Calculated properties

Crystal	Space group	System	Method	Remark	Result	expt.
ordered InAs$_{0.8}$Sb$_{0.2}$	R3m	+1.5% uniaxial strain along [11-20]	r2SCAN meta-GGA	-	frequency of the lowest Γ-point optical mode (negative values denote imaginary frequencies) 28.53 cm⁻¹	-
Li2CaMg3Au6	Cmmm	-	r2SCAN meta-GGA	-	average DOS within approximately ±0.4 eV of the Fermi level 0.304 states/eV per atom; highest Γ-point phonon frequency of the simulation cell 295.6 cm⁻¹; ΔH$_{mix}$ relative to CaMgAu$_{2}$ (P4/mmm) and LiMgAu$_{2}$ (P4/mmm) 34.66 meV atom⁻¹	-
AsCrF$_{6}$	R$\bar{3}$	-	r2SCAN meta-GGA	-	cell volume per atom 13.0 Å3/atom	-
Co$_{2}$NiPt	P4/mmm	-	GGA-PBEsol	-	average DOS within approximately ±0.2 eV of the Fermi level 1.037 states/eV per atom; Fermi velocity averaged over the Fermi surface 3.529 10⁵ m/s; spin polarisation near the Fermi level -62.30 %; VRH shear modulus G 123.8 GPa; isotropic Young's modulus in the Voigt–Reuss–Hill (VRH) scheme 317.3 GPa; elastic stiffness c11 350.2 GPa	-
MnP-type PW	-	+1.5% biaxial strain in the (001) plane	SCAN	-	average DOS within approximately ±0.2 eV of the Fermi level 0.375 states/eV per atom	-
PbSe$_{2}$Sr	R$\bar{3}$m	-	GLLB-SC	-	m$_{e}$* 0.27 m_e	-
Cu$_{3}$O$_{6}$ScY$_{2}$	C2/m	-	r2SCAN meta-GGA	doubtful	m$_{e}$* 0.68 m_e	-
Ta2NbW3C4	Pm	-	r2SCAN meta-GGA	-	bulk elastic modulus 318 GPa	-
ClIn	Cmcm	-	r2SCAN meta-GGA	doubtful: it includes the strain energy of another functional's geometry	E$_{f}$ -0.96 eV/atom	ClIn (cubic, P213): formation enthalpy = -186.2 kJ/mol (298 K)
C$_{2}$VW	Pmm2	-	HSE06 hybrid DFT	-	E$_{f}$ -0.13 eV/atom	-
MoSi$_{6}$W$_{2}$	Fmmm	-	r2SCAN+SOC	-	cell volume per atom 13.4 Å3/atom	-
InIrRhTi	I$\bar{4}$m2	-0.5% biaxial strain in the (001) plane	GGA-PBEsol	-	frequency of the lowest Γ-point optical mode (negative values denote imaginary frequencies) 139.2 cm⁻¹	-